[HSE06 hybrid DFT] Os₂TiGe (Fm-3m): calculated smallest direct band-gap energy Eg,dir = 0.68 eV